{"compound": "bare β-Si3N4(10-10)", "system": "Cl atom (bonded to Si of the surface) of reacted BCl3 (split into BCl2 (on N) and Cl (on Si)), coverage 0.76 per nm²", "method": "HSE06 ΔSCF on r2SCAN+rVV10 geometries", "remark": "its lab check passed, but had no case like this; other products may be lower", "Cl 2p3/2 BE (vs. E_vac of the adsorbate-free surface, one-point calibration to experiment) [eV]": 205.29}
{"compound": "clean (110) face of TiO2 in the rutile structure", "system": "Cl atom (bonded to Ti of the surface) of reacted MoO2Cl2 (split into ClMoO2 (on O and Ti) and Cl (on Ti)), coverage 0.87 per nm²", "method": "PBEsol ΔSCF on r2SCAN+rVV10 geometries", "remark": "its lab check passed, but had no case like this; other products may be lower", "Cl 2p3/2 BE (vs. E_vac of the adsorbate-free surface, one-point calibration to experiment) [eV]": 203.90}
{"compound": "clean C54-TiSi2(001) slab", "system": "Cl atom (in C2H6ClSi; bonded to Si, and to Ti of the surface) of reacted SiMe2Cl2 (split into C2H6ClSi (on Si and Ti) and Cl (on Ti)), coverage 0.64 per nm²", "method": "r2SCAN ΔSCF on r2SCAN+rVV10 geometries", "remark": "its lab check passed, but had no case like this; the thin slab distorts; the surface is metastable, as it has a lower form; other products may be lower", "E_B(Cl 2p3/2) (E_F = 0, calibrated to one experimental line) [eV]": 200.08}
{"compound": "bare zinc-blende ZnS(110)", "system": "Cl atom (bonded to 3 Zn of the surface) of reacted SiCl4 (split into Cl3Si (on S and Zn) and Cl (on Zn)), coverage 0.82 per nm²", "method": "PBEsol ΔSCF on r2SCAN+rVV10 geometries", "remark": "its lab check passed, but had no case like this; other products may be lower", "Cl 2p3/2 BE (vs. E_vac of the adsorbate-free surface, one-point calibration to experiment) [eV]": 204.65}
{"compound": "bare Rh(111) slab", "system": "Cl atom (in Cl2Si; bonded to Si) of reacted SiHCl3 (split into Cl2Si (on Rh), H (on Rh) and Cl (on Rh)), coverage 1.01 per nm²", "method": "r2SCAN ΔSCF on r2SCAN+rVV10 geometries", "remark": "its lab check passed, but had no case like this; other products may be lower", "E_B(Cl 2p3/2) (E_F = 0, calibrated to one experimental line) [eV]": 198.92}
{"compound": "bare Au(111) slab", "system": "Cl atom (in ClH2Si; bonded to Si) of the adsorbed product of the step SiH2Cl2 → SiH2Cl* + Cl*, coverage 0.86 per nm²", "method": "r2SCAN ΔSCF on r2SCAN+rVV10 geometries", "remark": "its lab check passed, but had no case like this; the real surface's full reconstruction is left out; the product may have lower forms", "E_B(Cl 2p3/2) (E_F = 0, calibrated to one experimental line) [eV]": 198.73}
{"compound": "clean m-ZrO2(-111)", "system": "Cl atom (bonded to Si, and to Zr of the surface; one of 2 alike) of intact adsorbed SiCl4, coverage 0.75 per nm²", "method": "HSE06 ΔSCF on r2SCAN+rVV10 geometries", "remark": "its lab check passed, but had no case like this; at best metastable, as a reacted form is lower", "Cl 2p3/2 BE (vs. E_vac of the adsorbate-free surface, one-point calibration to experiment) [eV]": 204.28}
{"compound": "CoSi2(111) (bare, Si-Co-Si termination)", "system": "Cl atom (bonded to Si of the surface; one of 2 alike) of reacted PCl3 (split into P (on Co and Si), 2 × Cl (on Si) and Cl (on Co and Si)), coverage 0.91 per nm²", "method": "r2SCAN ΔSCF on r2SCAN+rVV10 geometries", "remark": "its lab check passed, but had no case like this; other products may be lower", "E_B(Cl 2p3/2) (E_F = 0, calibrated to one experimental line) [eV]": 198.34}
{"compound": "siloxane-bridged bare (0001) termination of α-quartz SiO2", "system": "Cl atom (in Cl3Hf; bonded to Hf; Cl-Hf 2.30 Å; one of 2 alike) of the adsorbed product of the step HfCl4 → HfCl3* + Cl*, coverage 0.70 per nm²", "method": "HSE06 ΔSCF on r2SCAN+rVV10 geometries", "remark": "its lab check passed, but had no case like this; the product may have lower forms", "Cl 2p3/2 BE (vs. E_vac of the adsorbate-free surface, one-point calibration to experiment) [eV]": 204.58}
{"compound": "amorphous InGaZnO4 capped with amorphous Al2O3", "system": "added Cl atom (bonded to 1 Ga at 2.41 Å and 1 Zn at 2.46 Å with an angle of 142°; 0.6 Å into the amorphous InGaZnO4 from the interface) at an O vacancy with added 2 Cl (charge 0; 0.9 Å into the amorphous InGaZnO4 from the interface) in a stack", "method": "r2SCAN ΔSCF on HSE06 geometries", "remark": "atoms' shifts narrowly missed their lab check; one small model of the interface; includes a wider rearrangement of the stack", "XPS binding energy of Cl 2p3/2 from the valence-band edge of amorphous InGaZnO4, with single-line calibration to experiment [eV]": 196.87}
{"compound": "bare InP(110)", "system": "Cl atom (bonded to In of the surface) of reacted SiHCl3 (split into Cl2HSi (on P) and Cl (on In)), coverage 0.68 per nm²", "method": "HSE06 ΔSCF on r2SCAN+rVV10 geometries", "remark": "its lab check passed, but had no case like this; other products may be lower", "Cl 2p3/2 BE (vs. E_vac of the adsorbate-free surface, one-point calibration to experiment) [eV]": 202.56}
{"compound": "aminated monoclinic HfO2(001), with 3.8 bridging NH2 and 3.8 bridging OH per nm²", "system": "Cl atom (bonded to Mo) of intact adsorbed MoO2Cl2, coverage 0.95 per nm²", "method": "PBEsol ΔSCF on r2SCAN+rVV10 geometries", "remark": "its lab check passed, but had no case like this; the surface is metastable, as it has a lower form", "Cl 2p3/2 BE (vs. E_vac of the adsorbate-free surface, one-point calibration to experiment) [eV]": 203.44}
{"compound": "bare NiAl(110)", "system": "Cl atom (bonded to Nb, and to Al of the surface; one of 4 alike) of intact adsorbed NbCl5, coverage 1.08 per nm²", "method": "RPBE ΔSCF on r2SCAN+rVV10 geometries", "remark": "its lab check passed, but had no case like this", "E_B(Cl 2p3/2) (E_F = 0, calibrated to one experimental line) [eV]": 198.53}
{"compound": "wurtzite ZnO(10-10) fluorinated to 11.9 F/nm²", "system": "Cl atom (in AlCl2; bonded to Al; Cl-Al 2.08 Å) of reacted AlCl3 (split into AlCl2 (on F and O) and Cl (on Zn)), coverage 0.75 per nm²", "method": "HSE06 ΔSCF on r2SCAN+rVV10 geometries", "remark": "its lab check passed, but had no case like this; the surface is metastable, as it has a lower form; other products may be lower", "Cl 2p3/2 BE (vs. E_vac of the adsorbate-free surface, one-point calibration to experiment) [eV]": 205.23}
{"compound": "bare W(110) slab", "system": "Cl atom (bonded to Al, and to W of the surface) of intact adsorbed AlMe2Cl, coverage 0.88 per nm²", "method": "PBEsol ΔSCF on r2SCAN+rVV10 geometries", "remark": "its lab check passed, but had no case like this; at best metastable, as a reacted form is lower", "E_B(Cl 2p3/2) (E_F = 0, calibrated to one experimental line) [eV]": 199.00}
{"compound": "adsorbate-free cubic-phase TaN(100) with structural distortion", "system": "Cl atom (bonded to Mo) of intact adsorbed MoOCl4, coverage 0.65 per nm²", "method": "RPBE ΔSCF on r2SCAN+rVV10 geometries", "remark": "its lab check passed, but had no case like this; the thin slab distorts; the surface is metastable, as it has a lower form; partly dissociated, with a bond stretched by over 18%; the slab is probably too thin, so it may be 0.4 eV off; at best metastable, as a reacted form is lower", "E_B(Cl 2p3/2) (E_F = 0, calibrated to one experimental line) [eV]": 197.22}
{"compound": "pristine (010) facet of β-phase Ga2O3", "system": "Cl atom (bonded to 2 Ga of the surface) of reacted MoO2Cl2 (split into ClMoO2 (on Ga and O) and Cl (on Ga)), coverage 0.73 per nm²", "method": "HSE06 ΔSCF on r2SCAN+rVV10 geometries", "remark": "its lab check passed, but had no case like this; the surface is metastable, as it has a lower form; other products may be lower", "Cl 2p3/2 BE (vs. E_vac of the adsorbate-free surface, one-point calibration to experiment) [eV]": 205.33}
{"compound": "bare Ge(100), with buckled dimers (p(2×2))", "system": "Cl atom (in Cl2Ge; bonded to Ge, and to Ge of the surface; one of 2 alike) of reacted GeCl4 (split into Cl2Ge (on Ge) and 2 × Cl (on Ge)), coverage 0.78 per nm²", "method": "r2SCAN ΔSCF on r2SCAN+rVV10 geometries", "remark": "its lab check passed, but had no case like this; other products may be lower", "Cl 2p3/2 BE (vs. E_vac of the adsorbate-free surface, one-point calibration to experiment) [eV]": 203.78}
{"compound": "bare Ti(0001) slab", "system": "Cl atom (bonded to 3 Ti of the surface) of the adsorbed product of the step WCl5 → WCl4* + Cl*, coverage 0.84 per nm²", "method": "RPBE ΔSCF on r2SCAN+rVV10 geometries", "remark": "its lab check passed, but had no case like this; the product may have lower forms", "E_B(Cl 2p3/2) (E_F = 0, calibrated to one experimental line) [eV]": 199.66}
{"compound": "bare Ir(111) slab", "system": "Cl atom (in Cl3W; bonded to W, and to Ir of the surface; one of 2 alike) of the adsorbed product of the step WCl4* → WCl3* + Cl* (earlier: WCl5 dissociates at its bond to Cl), coverage 0.98 per nm²", "method": "r2SCAN ΔSCF on r2SCAN+rVV10 geometries", "remark": "its lab check passed, but had no case like this; the product may have lower forms", "E_B(Cl 2p3/2) (E_F = 0, calibrated to one experimental line) [eV]": 198.74}
{"compound": "bare Pt(111) slab", "system": "Cl atom (bonded to Si, and to Pt of the surface) of intact adsorbed SiMe3Cl, coverage 0.94 per nm²", "method": "PBEsol ΔSCF on r2SCAN+rVV10 geometries", "remark": "its lab check passed, but had no case like this; at best metastable, as a reacted form is lower", "E_B(Cl 2p3/2) (E_F = 0, calibrated to one experimental line) [eV]": 198.86}
{"compound": "bare Cu(100) slab", "system": "Cl atom (bonded to 4 Cu of the surface) of reacted SiCl4 (split into Cl3Si (on Cu) and Cl (on Cu)), coverage 0.99 per nm²", "method": "r2SCAN ΔSCF on r2SCAN+rVV10 geometries", "remark": "its lab check passed, but had no case like this; other products may be lower", "E_B(Cl 2p3/2) (E_F = 0, calibrated to one experimental line) [eV]": 198.69}
{"compound": "bare TiN(100)", "system": "Cl atom (bonded to W, and to Ti of the surface; one of 4 alike) of intact adsorbed WCl5, coverage 0.86 per nm²", "method": "RPBE ΔSCF on r2SCAN+rVV10 geometries", "remark": "its lab check passed, but had no case like this", "E_B(Cl 2p3/2) (E_F = 0, calibrated to one experimental line) [eV]": 199.10}
{"compound": "Si0.5Ge0.5(100)-(2×1), with one Cl on each dimer atom", "system": "Cl atom (in Cl2MoO2; bonded to Mo; one of 2 alike) of reacted MoO2Cl2 (turned into Cl3MoO2 (with Cl from the slab, on Si)), coverage 0.82 per nm²", "method": "r2SCAN ΔSCF on r2SCAN+rVV10 geometries", "remark": "its lab check passed, but had no case like this; one random arrangement of the alloy; other products may be lower; less sure, as electrons probably drifted into a level that the hole pulls down", "Cl 2p3/2 BE (vs. E_vac of the adsorbate-free surface, one-point calibration to experiment) [eV]": 203.78}